Simulation summary

We ran rev-vdW-DF2 on the reaction AlH(CH3)2* → Al(CH3)2* + H* on Al-terminated RuAl(100) precovered with 2.5 Me-amd per nm² (1.61 nm² cell, Me-amd: N,N'-dimethylacetamidinate) (remark: this method missed its lab check on clean surfaces' barriers) and found that its reaction barrier measured from the adsorbed reactant is 0.95 eV, its reverse activation barrier from the separately adsorbed products is 0.39 eV and its transition-state energy referenced to the vapor-phase reactant is -0.77 eV.
When N<sub>2</sub>H<sub>4</sub> on acac-precovered Ir(211) (1.6 acac/nm²) (1.82 nm² cell, acac: acetylacetonate) is calculated with rev-vdW-DF2 (remark: the layer rearranges into a higher form than its reference, and a lower one may exist; the layer has a lower arrangement that the search missed; the search may have missed a lower arrangement of the layer), the net charge of the adsorbed species by Bader analysis is 0.35 e, the Δφ on adsorption is -0.49 eV and the top harmonic vibrational frequency of the adsorbed species is 3387 cm^-1.
We ran BEEF-vdW + harmonic transition-state theory on rescaled rev-vdW-DF2 geometries and vibrations on inward diffusion of O at the Ru(10-11) surface (the most weakly bound atom of an adsorbed layer of 15.1 O atoms/nm² (10 per cell), with the others left on the surface, from its most stable site up to 2.15 Å deep to that 2.15 to 4.3 Å deep) (remark: not checked against measurements) and found that its lg(k/s⁻¹) at 200 °C is -9.8, its lg(k/s⁻¹) at 300 °C is -5.8 and its lg(k/s⁻¹) at 400 °C is -2.9.
We ran a collision-limit estimate on PBE0-D3(BJ) on the gas-phase reaction GaMe2(CF3) → GaMe2 + CF3 (remark: not checked against measurements) and found that its upper limit of log10 k∞ (k∞ in s⁻¹) at 200 °C is -14.8, its upper limit of log10 k∞ (k∞ in s⁻¹) at 300 °C is -9.0 and its upper limit of log10 k∞ (k∞ in s⁻¹) at 400 °C is -4.9.
We ran rev-vdW-DF2 on a bilayer of GaSe-type GaInSe2 (Se-Ga-In-Se from the bottom) in AbbA BaaB stacking (stacking sequence read from the bottom up, capital letters denote anions) (remark: not checked against measurements; sensitive to the choice of valence shells) and found that its vertical distance between the nearest atomic planes of adjacent layers is 3.156 angstrom.
When the transition state of the gas-phase protolysis Ir(hfac)(CO)2 + HI → IrI(CO)2 + Hhfac (singlet path, step 1 of 2; Hhfac: hexafluoroacetylacetone (enol), hfac: hexafluoroacetylacetonate) is calculated with ωB97X-D3(BJ), the imag. freq. (abs. value) is 189 cm^-1, the iridium–hydrogen interatomic distance for the additional bond joining the reactants is 1.69 angstrom, the Mayer bond order of the additional Ir–H bond between the two reactants is 0.45 and the sum of Hirshfeld atomic charges Σq over the fragment from reactant 1 is 0.11 e.
When a neutral Te atom on Si's site in H-covered Si(001)-2×1, strained by −1.5% in its plane (2.29 nm² cell) is calculated with RPBE//r2SCAN+rVV10 (remark: r2SCAN+rVV10 missed its lab check), the ΔE<sub>seg</sub> (L9 → L1, surface layer), <0 favourable is -0.78 eV, the segregation energy from the ninth to the second atomic layer, negative if favourable is -0.30 eV, the E<sub>seg</sub>, 9th → 3rd layer, between dimer rows (negative if favorable) is 0.02 eV, the segregation energy from layer 9 to layer 4 (between dimer rows), negative if favorable is -0.07 eV, the fourth-layer segregation energy under a dimer row, referenced to the ninth layer, negative if favourable is 0.20 eV and the segregation energy to the 6th atomic layer from the 9th (negative = energetically favored) is 0.01 eV.
We ran ωB97X-D3(BJ) on the homogeneous gas reaction in which MoF<sub>5</sub> and SiCl<sub>4</sub> swap ligands to yield MoClF<sub>4</sub> and SiCl<sub>3</sub>F and found that its entropy of activation at 298 K with respect to the free reactants (doublet channel, 1 bar standard state) is -179.8 J/(mol K) and its ZPE(TS) − ΣZPE(isolated reactants) for the doublet path is 4.0 kJ/mol.
We ran HSE06 ΔSCF on r2SCAN+rVV10 geometries on a C atom (bonded to O and 2 C, and to N of the surface) of intact adsorbed acetylacetone (enol) on bare GaN(10-10) surface (surface concentration Γ = 1.01 nm⁻²) (remark: its lab check passed, but had no case like this; at best metastable, as a reacted form is lower) and found that its C 1s binding energy (referenced to the vacuum level of the adsorbate-free surface, calibrated to one measured line) is 292.31 eV.
We ran HSE06 hybrid DFT on W_Zn-H complex near the a-HfO<sub>2</sub>/a-InGaZn<sub>4</sub>O<sub>7</sub> interface (0.3 Å deep in a-HfO<sub>2</sub>, measured from interface 1) (remark: one site in one model; its depth differs with its charge; this method missed its lab check) and found that its a<sub>iso</sub> (183W, atom with the most spin, q = +1) is -96.7 MHz.
When an O atom (neighbours Ga at 1.82 Å (which has 4 O), Ga at 1.93 Å (5 O), In at 2.19 Å (5 O), Zn at 2.31 Å (5 O); 2.58 Å from the defect) at an O vacancy (charge +2; the missing O was bonded to 2 In, 1 Ga and 1 Zn; nearest metals In at 2.3 Å, Zn at 2.3 Å, In at 2.9 Å, Ga at 2.9 Å and Ga at 3.4 Å) in a-In–Ga–Zn–O with cation ratio In:Ga:Zn = 2:3:1 is calculated with r2SCAN with half a core hole (remark: such values missed their lab check; a learned potential made the glass), the chemical shift of the O K absorption edge onset vs. the same atom with the defect absent is 0.00 eV and the O K-edge XAS centroid shift vs. the same atom in the defect-free structure is 0.11 eV.
When the band of the Ge-O stretch of OH bonded to Ge (one mode per cell) at the reacting site before the step Ge-O-H* + Hf(NMe2)4 → Ge-O-Hf(NMe2)3* + HNMe2 (earlier: GeCl4 binds at O-H and loses Cl as HCl, then H2O replaces the grafted group's Cl with OH, releasing HCl (three times)) on α-cristobalite SiO2(101) with 4.9 single silanols per nm² (1.6 nm² cell) is calculated with r2SCAN+rVV10 (remark: not checked against measurements), the per-cell infrared absorption intensity for light polarized normal to the surface is 0.1 km/mol.
We ran DFT (PBEsol) on the band of the O-H stretch of OH bonded to two Al (one mode per cell) at the reacting site after the step O-H* + Ru(EtCp)2 → O-Ru(EtCp)* + EtCpH on (0001)-oriented α-Al<sub>2</sub>O<sub>3</sub> with a hydroxylated surface (15.3 bridging OH sites/nm²) (slab model with a cell area of 1.4 nm²) (remark: such values missed their lab check in r2SCAN+rVV10; the product may have lower forms) and found that its harmonic vibrational wavenumber ν̃ is 3698 cm^-1.
We ran HSE06 hybrid DFT on Cu substituting for Ge (Cu<sub>Ge</sub>) in rutile GeO<sub>2</sub> (space group P4<sub>2</sub>/mnm) (charge 0, spin 3/2, about Cs symmetry, nucleus: O with 2 Ge at 1.84 to 1.86 Å and 1 Cu at 1.93 Å, 1.93 Å from the atom with the most spin) and found that its isotropic hyperfine interaction with the oxygen-17 nucleus is -22.4 MHz, its ¹⁷O dipolar hyperfine coupling T (A∥ = a<sub>iso</sub> + 2T) is -9.09 MHz, its C<sub>Q</sub>(¹⁷O) is 8.50 MHz, its electric field gradient asymmetry parameter is 0.28, its Voronoi spin population of the atom is 0.151 electrons and its local s-channel spin population (PAW-sphere projection) is 0.009 electrons.
When HfO<sub>2</sub> (polar orthorhombic Pca2₁) doped with La on 6.25% of the cation sublattice and charge-balanced by vacancies on 1.56% of O sites ((001) film under +1% biaxial strain, one quasirandom Hf<sub>30</sub>La<sub>2</sub>O<sub>63</sub> supercell, lowest of the unconstrained polarization-reversal paths found, 32 f.u. reversed) is calculated with r2SCAN+rVV10, the V‡ per cation site is 34.36 Å³ and the calculated E<sub>g</sub> (at the transition state) is 4.39 eV.
We ran PBEsol on r2SCAN geometries on an extra Ni atom in amorphous GeO2 (mean over cells' lowest sites) (remark: not checked against measurements; a learned potential made the glass; charge or spin leaves the guest in some cells; an electronic state is unsure; inside a band) and found that its (+3/+2) triple donor level above the valence band is -0.79 eV.
When the etch step (*Si)Ge(OH)3 + H2O(g) + H2O(g) → *SiH + Ge(OH)4(g) + H2O(g) (H2O breaking the last Ge-Si back bond, with a second H2O as the proton's relay; once the site has reacted with 2 H2O) on Si<sub>0.5</sub>Ge<sub>0.5</sub>(100)-2×1 with one H saturating the dangling bond of each dimer atom (at the Ge atom initially coordinated to three O at 1.78, 1.79 and 1.80 Å and one Si at 2.40 Å, breaking the 2.40 Å bond, 1.22 nm² supercell) is calculated with r2SCAN+rVV10 (remark: its k-points omit Γ, so the gap may be too wide; one random arrangement of the alloy), the slab HOMO energy vs. vacuum before the reaction step is -5.02 eV and the pre-reaction lowest unoccupied energy level of the slab with respect to vacuum is -3.20 eV.
When the etch step (*Si)2SiBr2 + HBr(g) → (*Si)SiBr3 + *SiH (HBr breaking the Si-Si back bond; once the site has reacted with 1 Br2) on (2×1)-reconstructed Si(100) carrying one Br on every dimer atom (in-plane supercell area: 1.18 nm2) is calculated with ωB97M-V//r2SCAN+rVV10 (remark: r2SCAN+rVV10 missed its lab check on barriers; a higher saddle may lie on the way; a lower path may exist; includes the strain of a crowded layer; one ligand starts as a bridge to another atom; other bonds change too; the saddle covers only a later part of the step), the forward activation barrier starting from the adsorbed reactant is 2.62 eV, the relative energy of the transition state, with the separated reactants as zero is 2.41 eV and the overall activation energy, taken as the largest climb from any state to a later one is 2.62 eV.
We ran ωB97M-V/SMD//B3LYP-D4 on the third transition state in the aqueous cleavage of the Si-N bond of Si(NHSiH3)(NH2)2-NHSiH3 (a cluster model of silicon nitride) by HF with HCl (3 further explicit waters, etchant at 1 mol/L, its parts already together, associative path; at this point: 2 H transfers) and found that its bond order (Wiberg) of the Si–N linkage to the departing fragment is 0.55, its IAO-derived charge of the silicon center is 1.75 e and its net atomic charge of the leaving N from IAO population analysis is -1.05 e.
When Rh substituting for Zr (Rh<sub>Zr</sub>) in zircon (ZrSiO<sub>4</sub>) is calculated with HSE06 hybrid DFT (remark: the carriers may be the host's own; a charge may not be stable), the highest stable charge state is 3 e and the minimum stable charge state is -3 e.
We ran r2SCAN molecular dynamics on one impact of a neutral 75 eV Ar atom on fluorinated monoclinic HfO2(-111), with 18.3 F per nm² (incident along the normal, aimed at a point 0.1 Å from the middle of the widest gap between the top atoms, on a line that passes 1.73 Å from F 1.0 Å above the top and 1.85 Å from F 0.3 Å above the top, slab at 0 K) (remark: not checked against measurements; one trajectory, not a mean) and found that its kinetic energy retained by the reflected argon is 18.15 eV, its reflected Ar energy as a percentage of its incident energy is 24.2 %, its exit angle of the scattered Ar from the surface normal is 25 degrees, its Ar scattering angle on reflection (0 = undeflected) is 155 degrees, its energy along the normal that the F ejected from the front lacks to escape is 0.26 eV and its lateral kinetic energy of the F ejected from the front (as it comes clear) is 0.51 eV.
We ran HSE06 on r2SCAN geometries on BAs (space group F-43m) (constant hydrostatic P = 4 GPa, tension ∥ [111], other σ<sub>ij</sub> relaxed, σ and ε referenced to the state under P alone) (remark: not checked against measurements) and found that its ideal tensile strength estimated at the r2SCAN peak strain is 35.2 GPa.
We ran LAK on r2SCAN geometries on an O atom (bonded to 2 Ga and 1 Zn at 1.80 to 1.98 Å) in amorphous gallium zinc oxide with an atomic Ga:Zn ratio of 5:1 (defect-free quenched configuration #5) (remark: such values missed their lab check; a learned potential made the glass) and found that its ¹⁷O NMR quadrupolar coupling parameter C_Q is -5.05 MHz.
When an O atom (neighbours Ga at 1.86 Å (which has 4 O), Zn at 1.99 Å (4 O), Zn at 2.02 Å (3 O), Zn at 2.03 Å (5 O); 2.54 Å from the defect) at an O vacancy holding one H (charge +1; as H on metal; the missing O was bonded to 1 In, 1 Ga and 2 Zn; nearest metals Zn at 1.9 Å, Zn at 2.0 Å, Ga at 2.4 Å, In at 2.4 Å and Zn at 2.9 Å) in a-In–Ga–Zn–O with cation ratio In:Ga:Zn = 1:3:6 is calculated with LAK on r2SCAN geometries (remark: such values missed their lab check; a learned potential made the glass), the ¹⁷O NMR quadrupolar coupling parameter C_Q is -1.78 MHz and the quadrupolar asymmetry parameter η<sub>Q</sub> is 0.84.
When a near-interface H_i at the GaN(0001)/pseudomorphic Al<sub>0.5</sub>Ga<sub>0.5</sub>N interface (depth 2.7 Å in GaN from interface 1 between Ga-face (0001) GaN and Al<sub>0.5</sub>Ga<sub>0.5</sub>N, coordinated by 1 N at q = +1, by 3 Ga at q = -1) is calculated with HSE06 hybrid DFT (remark: one site in one model; one charge is only metastable; its depth differs with its charge; this method missed its lab check), the +1/0 CTL relative to the GaN VBM is 3.78 eV, the E<sub>CBM</sub>(GaN) − ε(+1/0) is -0.57 eV, the +1/0 CTL relative to the Al<sub>0.5</sub>Ga<sub>0.5</sub>N VBM is 4.18 eV and the E<sub>CBM</sub>(Al<sub>0.5</sub>Ga<sub>0.5</sub>N) − ε(+1/0) is -0.04 eV.
When the aqueous cleavage of the Si-O bond of Si(OH)2-O in the ring Si(OH)2O(SiH2O)3 (a cluster model of SiO2) by HF with HCl (microsolvated by 3 additional H2O, c(preassociated etchant) = 1 mol/L, associative path) is calculated with LC-ωPBE-D3(BJ)/SMD//B3LYP-D4 (remark: this method missed its lab check; the change with temperature is unreliable), the decadic logarithm of the Eyring–Polanyi rate per bond in s⁻¹ at 80 °C with the pre-formed etchant complex at 1 mol dm⁻³ is 2.6.
We ran DD-PBE0 on HSE06 geometries on the C–Ca complex (C<sub>O</sub>–Ca<sub>Ga</sub>) in beta-Ga<sub>2</sub>O<sub>3</sub> (space group C2/m) (charge 0, spin 1/2, on the O site with 3 Ga at a mean 1.91 Å and the Ga site with 6 O at a mean 2.00 Å, about C1 symmetry, nucleus: C with 1 O at 1.42 Å, 2 Ga at 1.95 to 2.06 Å and 1 Ca at 2.58 Å, part of the defect and with the most spin) and found that its ¹³C isotropic hyperfine parameter a<sub>iso</sub> is 96.9 MHz, its ¹³C anisotropic hyperfine parameter b (A∥ = a + 2b) is 67.6 MHz and its Voronoi spin population of the atom is 0.716 electrons.
When N adatom on freestanding monolayer 1T-ZrS<sub>2</sub> is calculated with r2SCAN+rVV10 (remark: the same atoms are lower as another defect; such values missed their lab check), the (+1/0) donor level above the valence band is 0.45 eV, the (+1/0) donor level below the conduction band is 1.09 eV, the CTL (+1/0) w.r.t. vacuum is -6.35 eV, the (0/−1) acceptor level above the valence band is 1.21 eV, the (0/−1) acceptor level below the conduction band is 0.33 eV and the CTL (0/-1) w.r.t. vacuum is -5.59 eV.
We ran r2SCAN-D4//ωB97X-D3(BJ) on gaseous InMe2(iPr-amd) (name: (N,N'-diisopropylacetamidinato)dimethylindium) (remark: not checked against measurements) and found that its IE_v is 7.14 eV and its first adiabatic ionization energy is 6.81 eV.
We ran ωB97M-V/SMD//B3LYP-D4 on HCl-mediated Ga–P bond scission in the GaP model cluster GaCl<sub>2</sub>(H<sub>2</sub>O)-PH<sub>2</sub> in water (3 extra explicit H2O, [preassociated etchant] = 1 M, via initial coordination of the entering group to the metal) (remark: this method missed its lab check; the vibrations don't confirm a saddle; includes the metal's uptake of water; the metal may hold too few waters) and found that its free energy of the second transition state (formation of the Ga–Cl bond) relative to the isolated reactants at 25 °C is 13.4 kJ/mol.
We ran harmonic transition-state theory on RPBE//rev-vdW-DF2 on the reaction SiCl<sub>3</sub>OCH(CH<sub>2</sub>N(CH<sub>3</sub>)<sub>2</sub>)(CH<sub>3</sub>)* → dmap* + SiCl<sub>3</sub>* on Ni/Si-terminated NiSi(010) (axes b < a < c) (dmap: 1-dimethylamino-2-propoxide) (remark: the surface itself rearranges; it probably has a faster way to split; may include a sideways shift of the top layer, which this method favours; only an estimate, as no saddle converged) and found that its log₁₀ of the forward rate constant k<sub>f</sub> (s⁻¹) at 200 °C is -2.7, its log₁₀ of the forward rate constant k<sub>f</sub> (s⁻¹) at 300 °C is -0.1, its log₁₀ of the forward rate constant k<sub>f</sub> (s⁻¹) at 400 °C is 1.7 and its log10 of the backward rate constant in site⁻¹ s⁻¹ at 300 °C and unit coverages is -1.5.
When one impact of a neutral 25 eV Ar atom on pristine MgO(100) (incident along the normal, aimed at a point 0.1 Å from the highest Mg atom, on a line that passes 0.10 Å from Mg at the top and 0.09 Å from O 2.1 Å below the top, slab at 0 K, depths below the host's highest atom, negative above it) is calculated with r2SCAN molecular dynamics (remark: one trajectory, not a mean), the projectile depth at 1.2 fs is -4.02 angstrom, the projectile depth at 7.1 fs is -3.37 angstrom, the projectile depth at 13 fs is -2.72 angstrom, the projectile depth at 18.9 fs is -2.07 angstrom, the projectile depth at 25.3 fs is -1.43 angstrom and the projectile depth at 26.8 fs is -1.32 angstrom.